Relaxed structures from a DFT study of these cases:
- N on O's site with added H near the interface of amorphous HfO2 on amorphous InGa3Zn2O8
- N on O's site near the interface of amorphous HfO2 on amorphous InGa3Zn2O8

They can include metastable forms and reference structures, such as a clean host or a free molecule. Learned potentials proposed many of the starting structures, and made any amorphous part.

A periodic cell (Ga30HHf40In10NO159Zn20, charge +1, net moment 1 μB), relaxed in r2SCAN:
261
Lattice="11 0 0 0 11 0 0 0 25.96" pbc="T T T"
Ga 0.862 4.844 0.202
O 0.626 1.328 0.377
Ga 1.811 9.355 0.554
O 4.517 5.733 0.719
O 4.277 10.985 0.654
O 0.539 8.045 0.809
O 3.452 8.455 0.904
Zn 4.766 1.883 0.991
O 10.267 5.833 0.952
In 9.727 2.436 1.088
O 7.694 9.963 1.315
Zn 7.28 0.851 1.715
O 1.827 5.508 1.683
O 7.176 5.864 1.707
Zn 7.082 7.971 1.784
In 9.78 9.812 1.838
O 1.028 10.359 1.941
Ga 1.395 1.288 2.13
O 6.226 2.612 2.131
Zn 5.719 4.566 2.088
Ga 4.493 9.77 2.092
O 3.15 2.019 2.173
Ga 0.503 6.779 2.273
O 9.036 7.789 2.338
O 0.584 3.033 2.377
O 9.336 0.86 2.468
Ga 8.893 5.612 2.523
In 3.464 6.762 2.454
O 8.898 3.725 2.551
Zn 2.619 3.832 2.693
O 5.232 8.073 2.845
O 5.761 0.05 2.976
O 1.706 7.861 3.155
O 4.233 4.884 3.361
O 3.337 10.16 3.483
Zn 7.56 2.849 3.621
O 10.585 5.804 3.567
Zn 4.049 1.006 3.699
Ga 1.499 9.664 3.739
Ga 0.147 4.068 3.876
O 10.296 9.641 4.01
O 1.165 0.761 4.067
O 8.167 6.054 4.279
In 10.076 0.797 4.507
In 9.057 7.943 4.51
Ga 6.738 10.643 4.46
O 1.882 4.257 4.569
Ga 5.449 7.872 4.697
O 7.095 8.88 4.703
O 8.002 0.986 4.915
O 3.466 6.883 4.851
O 10.208 2.98 5.033
O 6.612 3.55 5.097
Ga 3.461 5.035 5.141
O 3.689 1.99 5.25
Ga 7.217 5.187 5.54
O 1.598 9.304 5.602
O 5.879 6.418 5.704
O 5.856 0.237 5.972
In 1.896 1.309 6.005
Zn 5.06 2.922 6.148
Ga 2.74 8.005 6.093
O 4.552 8.681 6.327
O 9.69 7.903 6.511
O 10.819 0.353 6.579
Ga 7.426 1.138 6.733
Zn 10.98 9.328 6.665
Ga 10.401 3.411 6.8
O 4.043 4.532 6.843
Ga 4.702 10.379 7.078
O 1.066 2.76 7.284
O 7.932 5.183 7.269
O 3.007 0.038 7.383
O 10.507 5.154 7.369
Zn 5.598 7.207 7.39
O 6.289 2.338 7.571
O 9.066 2.322 7.587
Ga 9.121 6.59 7.673
O 2.037 7.36 7.68
O 8.274 10.76 7.744
Zn 1.114 5.685 8.073
Ga 9.886 0.628 8.202
O 7.34 7.591 8.282
O 5.719 10.351 8.615
In 7.675 3.624 8.671
Ga 7.403 9.405 8.745
O 0.356 9.768 8.665
Ga 4.178 4.636 8.767
O 4.517 6.643 8.882
Ga 2.149 10.325 8.854
Zn 1.715 2.615 9.011
Zn 5.394 1.571 9.137
O 3.724 2.848 9.147
O 9.979 6.929 9.384
Ga 2.814 7.366 9.433
O 5.974 4.593 9.623
O 2.378 5.413 9.574
O 3.395 9.165 9.582
O 1.896 0.753 9.948
Ga 10.702 8.65 10.023
O 9.866 0.989 10.052
O 7.131 2.051 10.073
O 8.893 9.326 10.079
In 6.268 6.628 10.165
O 8.787 4.208 10.514
O 6.393 8.795 10.463
O 1.322 7.772 10.609
Ga 4.832 9.912 10.576
O 4.814 0.727 10.746
O 1.107 3.112 10.771
Ga 9.539 5.876 10.834
Ga 8.282 1.003 11.023
Zn 0.453 0.415 11.132
In 3.251 1.964 11.198
Ga 1.839 4.779 11.361
Zn 7.078 3.435 11.501
Ga 7.856 9.116 11.57
O 3.513 3.981 11.714
O 0.011 5.292 11.732
N 7.928 6.502 11.782
O 4.95 6.666 11.822
O 0.045 9.562 11.855
In 10.241 3.139 12.045
O 7.628 10.748 12.273
H 7.616 5.726 12.379
O 4.661 9.485 12.365
O 8.272 2.134 12.527
Ga 4.668 5.046 12.546
Ga 1.17 8.014 12.487
O 7.798 7.648 12.707
O 10.929 1.272 12.807
O 2.756 0.884 12.907
O 2.136 6.289 12.85
O 6.276 4.252 12.971
Zn 5.582 7.995 13.071
O 1.278 3.656 13.379
O 10.646 7.362 13.422
Zn 10.388 10.42 13.469
Zn 3.5 10.219 13.608
O 9.703 4.208 13.832
Hf 0.328 5.444 13.902
O 2.163 8.622 14.017
Hf 7.387 0.885 14.144
Hf 1.525 1.86 14.127
O 4.309 5.235 14.403
O 5.698 2.071 14.713
Hf 3.205 6.926 14.722
O 8.918 10.697 14.705
Zn 9.311 7.538 14.754
O 5.017 7.922 14.886
O 0.561 10.834 15.049
Hf 5.789 4.059 15.069
O 6.129 10.636 15.263
O 8.431 2.147 15.38
O 1.717 5.667 15.405
O 2.976 2.376 15.512
O 3.338 10.551 15.514
O 7.381 5.088 15.614
O 0.312 2.243 15.746
O 10.148 5.916 15.659
Hf 9.184 4.066 15.85
O 8.029 8.07 15.981
Hf 9.926 0.847 16.121
Hf 4.582 1.002 16.13
Hf 1.606 9.484 16.154
Hf 6.171 8.883 16.421
O 2.758 7.716 16.585
O 0.002 8.115 16.638
O 5.421 3.95 17.034
O 10.986 4.128 17.103
Hf 0.728 6.215 17.125
Hf 1.816 2.994 17.162
O 5.52 7.178 17.507
O 10.129 10.386 17.501
O 5.945 1.202 17.608
O 8.448 4.253 17.733
Hf 9.145 8.514 17.748
Hf 6.854 5.592 17.827
O 9.515 1.832 17.892
O 3.499 1.89 17.9
O 4.939 9.706 17.907
O 7.483 9.668 17.906
O 2.138 10.14 17.879
O 2.213 4.824 18.026
Hf 3.712 8.066 18.448
O 1.036 1.781 18.554
O 8.259 6.854 18.608
Hf 5.276 2.833 18.821
Hf 10.063 3.643 18.932
O 10.762 5.769 18.918
O 1.67 7.501 18.948
Hf 6.413 10.944 19.233
Hf 10.086 0.421 19.265
Hf 2.677 0.512 19.336
O 6.086 4.75 19.441
O 10.157 8.446 19.52
O 3.861 6.455 19.68
O 6.922 2.081 19.794
Hf 1.795 5.614 19.94
O 4.633 0.929 19.987
O 3.253 9.411 20.075
O 8.371 10.798 20.105
O 0.79 10.784 20.18
O 0.736 3.902 20.326
O 8.849 4.536 20.265
O 4.187 3.441 20.443
O 9.863 2.082 20.473
Hf 9.478 6.504 20.452
Hf 0.989 8.771 20.514
O 6.142 9.753 20.933
O 2.359 1.621 21.13
Hf 4.75 5.318 21.21
Hf 7.612 3.25 21.293
O 0.426 6.797 21.256
O 8.05 7.685 21.282
Hf 0.554 2.298 21.561
O 2.667 5.592 21.755
Hf 8.116 9.626 21.807
Hf 4.371 9.044 21.873
O 10.279 9.469 21.918
Hf 4.203 2.016 22.024
O 6.65 4.898 21.991
O 5.304 7.183 22.015
O 2.29 8.437 22.146
O 6.226 2.138 22.494
O 9.164 5.735 22.453
O 4.213 10.964 22.513
O 8.701 2.831 22.94
O 4.248 3.979 22.912
Hf 7.253 6.677 22.943
O 0.474 3.492 23.136
Hf 1.633 6.76 23.094
O 0.431 0.937 23.232
O 7.233 8.697 23.486
O 8.68 10.762 23.478
Hf 10.668 10.148 23.741
Hf 9.642 4.404 23.893
O 3.165 1.716 24.014
O 0.319 8.196 23.953
O 4.288 8.923 24.008
Hf 7.1 2.195 24.408
O 3.11 6.366 24.402
O 0.319 5.79 24.521
O 5.805 5.965 24.457
Hf 3.917 10.859 24.558
O 6.065 0.304 24.671
Hf 1.265 2.185 24.675
O 8.497 6.521 24.718
Hf 4.144 4.483 24.808
O 1.916 10.283 24.945
O 8.026 3.914 25.078
Hf 7.502 9.967 25.151
O 5.419 2.993 25.397
Hf 10.19 7.358 25.399
Hf 4.647 7.457 25.358
O 10.668 3.496 25.526
O 2.329 3.822 25.481
O 9.603 9.408 25.498
Zn 7.195 5.476 25.813
O 8.205 1.259 25.87
O 6.305 8.384 25.951

A periodic cell (Ga30HHf40In10NO159Zn20), relaxed in r2SCAN:
261
Lattice="11 0 0 0 11 0 0 0 25.96" pbc="T T T"
O 6.265 8.383 0.018
Ga 0.862 4.831 0.189
O 0.635 1.322 0.394
Ga 1.802 9.351 0.558
O 4.51 5.726 0.742
O 4.272 10.973 0.669
O 0.483 8.081 0.853
O 3.432 8.44 0.916
Zn 4.77 1.87 0.991
O 10.27 5.822 0.951
In 9.747 2.42 1.105
O 7.697 9.948 1.319
Zn 7.287 0.837 1.714
O 1.825 5.498 1.675
O 7.173 5.84 1.71
Zn 7.069 7.953 1.787
In 9.789 9.786 1.825
O 1.054 10.36 1.954
Ga 1.41 1.278 2.144
O 6.22 2.602 2.143
Zn 5.703 4.554 2.077
Ga 4.494 9.755 2.098
O 3.162 2.013 2.19
Ga 0.504 6.762 2.272
O 9.01 7.76 2.342
O 0.594 3.02 2.395
O 9.344 0.837 2.475
Ga 8.888 5.597 2.53
In 3.466 6.746 2.466
O 8.9 3.708 2.559
Zn 2.624 3.827 2.705
O 5.224 8.059 2.864
O 5.769 0.039 2.982
O 1.713 7.836 3.161
O 4.237 4.88 3.381
O 3.349 10.145 3.497
Zn 7.551 2.853 3.624
O 10.585 5.787 3.564
Zn 4.059 0.994 3.714
Ga 1.508 9.642 3.741
Ga 0.158 4.058 3.894
O 10.307 9.616 3.984
O 1.174 0.74 4.08
O 8.169 6.026 4.293
In 10.084 0.773 4.508
In 9.053 7.929 4.494
Ga 6.744 10.627 4.466
O 1.892 4.26 4.572
Ga 5.441 7.857 4.719
O 7.094 8.863 4.697
O 8.019 0.948 4.939
O 3.472 6.877 4.883
O 10.233 2.948 5.035
O 6.602 3.533 5.103
Ga 3.467 5.026 5.171
O 3.681 1.961 5.272
Ga 7.211 5.165 5.556
O 1.615 9.292 5.602
O 5.892 6.413 5.728
O 5.86 0.222 5.97
In 1.904 1.228 6.025
Ga 2.756 8 6.134
Zn 5.064 2.878 6.179
O 4.571 8.668 6.35
O 9.728 7.881 6.459
O 10.812 0.306 6.561
Zn 0.007 9.297 6.687
Ga 7.447 1.08 6.767
Ga 10.438 3.377 6.806
O 4.076 4.507 6.849
Ga 4.736 10.36 7.111
O 1.055 2.64 7.316
O 10.536 5.128 7.289
O 7.936 5.165 7.279
Zn 5.655 7.212 7.424
O 3.026 10.993 7.396
O 6.311 2.298 7.577
O 9.087 2.289 7.57
Ga 9.117 6.591 7.619
O 2.041 7.404 7.72
O 8.307 10.73 7.785
Ga 9.921 0.604 8.213
Zn 0.938 5.85 8.27
O 7.399 7.624 8.251
O 5.769 10.393 8.613
In 7.694 3.575 8.679
O 0.388 9.791 8.662
Ga 4.21 4.635 8.784
O 4.55 6.63 8.898
Ga 7.437 9.405 8.871
Ga 2.191 10.308 8.899
Zn 1.765 2.63 9.023
Zn 5.456 1.508 9.18
O 3.764 2.84 9.151
O 10.194 6.878 9.207
Ga 2.85 7.365 9.462
O 6.008 4.584 9.593
O 2.37 5.441 9.604
O 3.458 9.154 9.581
O 1.945 0.748 9.969
O 9.914 0.976 10.045
Ga 10.712 8.671 10.023
O 7.178 2.005 10.084
O 8.941 9.298 10.132
In 6.324 6.625 10.191
O 8.911 4.095 10.426
O 6.42 8.842 10.496
O 1.331 7.817 10.61
Ga 9.587 5.826 10.659
Ga 4.856 9.879 10.682
O 4.835 0.701 10.797
O 1.159 3.108 10.776
Ga 8.314 0.899 11.022
Zn 0.495 0.428 11.153
In 3.298 1.985 11.214
N 8.147 6.787 11.315
Ga 1.855 4.783 11.42
Zn 7.193 3.428 11.527
O 3.556 4.016 11.701
O 0.003 5.299 11.69
Ga 7.952 8.776 11.718
O 5.057 6.701 11.874
O 0.085 9.592 11.872
In 10.262 3.129 12.018
H 7.895 6.368 12.211
O 7.728 10.648 12.233
O 4.501 9.378 12.4
O 8.323 2.083 12.508
Ga 4.735 5.074 12.531
Ga 1.136 8.034 12.507
O 10.956 1.279 12.821
O 2.113 6.319 12.839
O 2.784 0.924 12.929
O 6.279 4.18 12.96
Zn 5.667 8.076 13.21
O 1.283 3.705 13.343
O 10.592 7.401 13.431
O 7.569 8.248 13.449
Zn 10.36 10.403 13.475
Zn 3.441 10.22 13.65
O 9.697 4.199 13.806
Hf 0.255 5.508 13.877
Hf 7.412 0.794 14.094
Hf 1.538 1.921 14.111
O 2.101 8.616 14.078
O 4.312 5.238 14.382
Zn 8.949 7.485 14.585
O 5.718 2.026 14.683
Hf 3.175 6.914 14.721
O 8.921 10.662 14.754
Hf 5.767 4.018 15.034
O 4.903 7.946 14.99
O 0.54 10.814 15.059
O 8.451 2.126 15.344
O 6.116 10.615 15.277
O 1.664 5.652 15.379
O 3.003 2.419 15.504
O 3.303 10.571 15.547
O 7.352 5.06 15.59
O 10.084 5.94 15.626
O 0.353 2.224 15.753
Hf 9.153 4.071 15.818
Hf 9.932 0.847 16.119
Hf 4.598 0.995 16.108
O 7.945 7.856 16.196
Hf 1.561 9.461 16.162
Hf 6.165 8.859 16.434
O 2.684 7.663 16.614
O 10.982 8.109 16.706
O 5.414 3.931 17.012
O 10.963 4.123 17.082
Hf 0.689 6.21 17.091
Hf 1.819 2.992 17.155
O 10.133 10.38 17.51
O 5.942 1.202 17.61
O 5.472 7.18 17.554
O 8.443 4.272 17.724
Hf 6.859 5.635 17.797
Hf 9.136 8.495 17.762
O 9.507 1.831 17.894
O 3.494 1.88 17.896
O 4.947 9.701 17.939
O 7.499 9.71 17.898
O 2.154 10.086 17.904
O 2.19 4.822 18.026
Hf 3.68 8.078 18.441
O 1.038 1.771 18.555
O 8.235 6.846 18.704
Hf 5.278 2.843 18.794
Hf 10.051 3.645 18.913
O 10.75 5.767 18.919
O 1.65 7.512 18.997
Hf 6.404 10.936 19.219
Hf 10.068 0.414 19.262
Hf 2.674 0.498 19.32
O 6.068 4.774 19.406
O 10.133 8.438 19.56
O 3.833 6.457 19.683
O 6.915 2.094 19.793
Hf 1.778 5.618 19.93
O 4.627 0.925 19.993
O 3.252 9.416 20.103
O 8.357 10.802 20.128
O 0.773 10.788 20.189
O 0.728 3.893 20.329
O 8.852 4.524 20.281
O 4.192 3.435 20.433
O 9.855 2.079 20.469
Hf 9.46 6.498 20.46
Hf 0.968 8.77 20.526
O 6.135 9.738 20.931
O 2.364 1.601 21.134
Hf 4.743 5.317 21.175
Hf 7.612 3.242 21.289
O 0.406 6.785 21.282
O 8.053 7.681 21.332
Hf 0.557 2.279 21.536
O 2.658 5.58 21.753
Hf 8.092 9.625 21.815
Hf 4.368 9.037 21.87
O 10.263 9.464 21.942
Hf 4.212 2 21.999
O 6.639 4.893 21.978
O 5.29 7.17 22.021
O 2.28 8.43 22.159
O 6.228 2.126 22.507
O 9.134 5.715 22.498
O 4.23 10.954 22.527
O 8.708 2.788 22.936
O 4.243 3.959 22.903
Hf 7.228 6.67 22.956
O 0.484 3.462 23.132
Hf 1.627 6.752 23.083
O 0.424 0.922 23.236
O 7.163 8.709 23.486
O 8.658 10.753 23.497
Hf 10.655 10.14 23.749
Hf 9.665 4.351 23.862
O 3.169 1.703 24.024
O 0.329 8.194 23.98
O 4.263 8.91 24.022
Hf 7.105 2.192 24.41
O 3.093 6.341 24.415
O 0.303 5.776 24.516
O 5.783 5.95 24.469
Hf 3.922 10.849 24.563
O 6.068 0.303 24.704
Hf 1.271 2.157 24.674
Hf 4.138 4.464 24.787
O 8.441 6.632 24.756
O 8.019 3.943 25.03
O 1.914 10.29 24.959
Hf 7.487 9.936 25.151
O 5.423 2.991 25.409
Hf 10.181 7.343 25.399
Hf 4.62 7.441 25.364
O 10.667 3.479 25.529
O 2.326 3.806 25.478
O 9.592 9.409 25.506
Zn 7.2 5.485 25.809
O 8.211 1.292 25.895

A periodic cell (Ga30HHf40In10NO159Zn20, charge +1, net moment 1 μB), relaxed in r2SCAN:
261
Lattice="11 0 0 0 11 0 0 0 25.96" pbc="T T T"
O 6.279 8.383 0.008
Ga 0.865 4.842 0.191
O 0.627 1.333 0.388
Ga 1.805 9.363 0.552
O 4.513 5.738 0.737
O 4.275 10.992 0.666
O 0.502 8.081 0.836
O 3.442 8.457 0.909
Zn 4.763 1.891 0.985
O 10.27 5.836 0.951
In 9.734 2.44 1.094
O 7.689 9.961 1.319
Zn 7.277 0.852 1.711
O 1.826 5.513 1.676
O 7.174 5.861 1.712
Zn 7.072 7.971 1.785
In 9.784 9.809 1.818
O 1.047 10.373 1.948
Ga 1.404 1.298 2.131
O 6.208 2.629 2.144
Zn 5.693 4.581 2.072
Ga 4.494 9.775 2.094
O 3.156 2.035 2.186
Ga 0.504 6.78 2.267
O 9.019 7.783 2.339
O 0.59 3.039 2.388
In 3.464 6.774 2.447
O 9.335 0.858 2.467
Ga 8.89 5.62 2.527
O 8.905 3.731 2.562
Zn 2.621 3.849 2.704
O 5.227 8.081 2.862
O 5.768 0.061 2.987
O 1.71 7.853 3.163
O 4.226 4.918 3.387
O 3.345 10.163 3.492
Zn 7.54 2.886 3.612
O 10.584 5.812 3.564
Zn 4.052 1.012 3.698
Ga 1.503 9.661 3.732
Ga 0.147 4.079 3.879
O 10.303 9.646 3.986
O 1.163 0.768 4.071
O 8.174 6.056 4.3
In 10.073 0.806 4.492
In 9.06 7.956 4.49
Ga 6.745 10.649 4.468
O 1.881 4.282 4.578
Ga 5.443 7.88 4.714
O 7.096 8.886 4.702
O 8.008 0.992 4.926
O 3.478 6.934 4.893
O 10.227 2.982 5.039
O 6.615 3.571 5.109
Ga 3.44 5.083 5.16
O 3.684 1.962 5.272
Ga 7.218 5.205 5.565
O 1.613 9.341 5.601
O 5.888 6.441 5.737
O 5.878 0.236 5.99
In 1.888 1.267 6.006
Zn 5.041 2.948 6.13
Ga 2.769 8.067 6.135
O 4.584 8.718 6.372
O 9.742 7.911 6.459
O 10.78 0.345 6.561
Ga 7.433 1.157 6.74
Zn 0 9.346 6.678
Ga 10.429 3.433 6.801
O 4.038 4.549 6.843
Ga 4.723 10.417 7.114
O 1.034 2.665 7.311
O 7.925 5.217 7.308
O 10.528 5.17 7.333
O 3.012 0.036 7.39
Zn 5.666 7.261 7.421
O 6.273 2.359 7.543
O 9.064 2.368 7.583
Ga 9.107 6.648 7.63
O 2.075 7.484 7.741
O 8.267 10.812 7.787
Ga 9.898 0.682 8.195
Zn 0.973 5.928 8.214
O 7.404 7.711 8.229
In 7.609 3.604 8.67
O 0.422 9.816 8.652
O 5.679 10.533 8.691
Ga 4.175 4.668 8.762
O 4.557 6.698 8.902
Ga 7.439 9.481 8.865
Ga 2.206 10.328 8.889
Zn 1.748 2.63 9.009
Zn 5.383 1.563 9.121
O 3.752 2.849 9.146
O 10.22 6.948 9.208
Ga 2.884 7.436 9.482
O 5.96 4.615 9.57
O 2.392 5.469 9.567
O 3.474 9.242 9.678
O 1.988 0.764 9.975
O 9.999 1.047 10.028
O 7.244 1.92 9.993
Ga 10.735 8.736 10.015
O 8.967 9.425 10.09
In 6.286 6.659 10.202
O 8.889 4.201 10.459
O 6.437 8.924 10.469
O 1.347 7.813 10.611
Ga 9.69 5.973 10.722
Ga 4.931 10.043 10.691
O 1.156 3.123 10.77
Ga 8.425 0.874 11.006
O 5.004 0.964 11
H 8.138 4.276 11.078
N 8.188 6.94 11.12
Zn 0.553 0.416 11.18
In 3.217 2.029 11.243
Ga 1.864 4.822 11.358
Zn 6.397 2.559 11.655
O 3.531 4.046 11.689
O 0.021 5.264 11.686
Ga 7.979 8.821 11.672
O 5.041 6.724 11.882
O 0.084 9.577 11.862
In 10.266 3.101 12.097
O 7.834 10.626 12.252
O 4.673 9.535 12.422
O 8.21 2.062 12.483
Ga 4.74 5.079 12.516
Ga 1.144 8.011 12.503
O 10.876 1.231 12.816
O 6.162 3.979 12.844
O 2.122 6.281 12.829
O 2.673 0.84 12.86
Zn 5.696 8.093 13.199
O 7.614 8.084 13.334
O 1.231 3.616 13.367
O 10.605 7.348 13.393
Zn 10.328 10.355 13.477
Zn 3.451 10.198 13.637
O 9.677 4.209 13.79
Hf 0.294 5.468 13.889
O 2.135 8.6 14.035
Hf 7.426 0.739 14.13
Hf 1.506 1.826 14.149
O 4.376 5.251 14.372
Zn 8.929 7.353 14.562
O 5.712 1.974 14.668
Hf 3.203 6.905 14.72
O 8.927 10.596 14.794
Hf 5.799 3.979 15.008
O 4.919 7.955 14.963
O 0.562 10.832 15.042
O 8.445 2.083 15.337
O 6.128 10.578 15.284
O 1.698 5.63 15.381
O 2.969 2.365 15.487
O 7.387 5.012 15.526
O 3.304 10.553 15.53
O 10.109 5.905 15.614
O 0.28 2.249 15.738
Hf 9.194 4.016 15.819
Hf 9.929 0.818 16.136
Hf 4.6 0.969 16.114
O 7.948 7.831 16.168
Hf 1.565 9.454 16.168
Hf 6.173 8.834 16.449
O 2.698 7.669 16.596
O 10.995 8.092 16.681
O 5.422 3.893 16.968
O 10.981 4.121 17.095
Hf 0.708 6.2 17.096
Hf 1.819 2.991 17.151
O 5.467 7.157 17.533
O 10.173 10.36 17.515
O 5.95 1.184 17.602
O 8.451 4.26 17.693
Hf 9.147 8.477 17.742
Hf 6.87 5.621 17.774
O 9.499 1.813 17.896
O 3.501 1.877 17.883
O 4.957 9.687 17.942
O 7.517 9.695 17.887
O 2.163 10.087 17.891
O 2.205 4.815 18.024
Hf 3.682 8.068 18.443
O 1.041 1.766 18.531
O 8.237 6.835 18.68
Hf 5.284 2.835 18.784
Hf 10.054 3.635 18.918
O 10.752 5.764 18.911
O 1.651 7.503 18.976
Hf 6.408 10.928 19.22
Hf 10.067 0.398 19.271
Hf 2.677 0.499 19.321
O 6.064 4.771 19.367
O 10.134 8.432 19.544
O 3.834 6.457 19.681
O 6.918 2.089 19.786
Hf 1.778 5.613 19.931
O 4.63 0.921 19.982
O 3.249 9.412 20.092
O 8.353 10.797 20.124
O 0.782 10.782 20.178
O 0.725 3.889 20.317
O 8.843 4.517 20.257
O 4.204 3.433 20.424
O 9.862 2.07 20.468
Hf 9.459 6.493 20.45
Hf 0.97 8.764 20.519
O 6.134 9.737 20.931
O 2.362 1.611 21.12
Hf 4.742 5.316 21.172
Hf 7.614 3.235 21.289
O 0.409 6.784 21.271
O 8.052 7.68 21.316
Hf 0.557 2.285 21.544
O 2.658 5.577 21.75
Hf 8.094 9.621 21.814
Hf 4.366 9.037 21.868
O 10.266 9.47 21.928
Hf 4.212 2.005 21.996
O 6.641 4.892 21.957
O 5.29 7.17 22.018
O 2.28 8.429 22.151
O 6.228 2.128 22.5
O 9.137 5.708 22.469
O 4.221 10.958 22.517
O 8.705 2.801 22.94
O 4.246 3.965 22.895
Hf 7.232 6.667 22.943
O 0.48 3.474 23.131
Hf 1.628 6.753 23.081
O 0.427 0.929 23.232
O 7.183 8.699 23.487
O 8.662 10.754 23.491
Hf 10.656 10.146 23.74
Hf 9.654 4.373 23.871
O 3.167 1.714 24.014
O 0.325 8.199 23.968
O 4.269 8.919 24.016
Hf 7.103 2.196 24.407
O 3.099 6.35 24.407
O 0.308 5.785 24.515
O 5.79 5.952 24.463
Hf 3.922 10.86 24.556
O 6.066 0.306 24.691
Hf 1.27 2.171 24.671
O 8.467 6.587 24.731
Hf 4.139 4.471 24.78
O 8.02 3.936 25.048
O 1.917 10.3 24.954
Hf 7.487 9.945 25.148
O 5.42 2.997 25.401
Hf 4.63 7.449 25.353
Hf 10.185 7.353 25.395
O 10.669 3.493 25.527
O 2.328 3.815 25.478
O 9.592 9.412 25.504
Zn 7.202 5.488 25.811
O 8.204 1.291 25.893
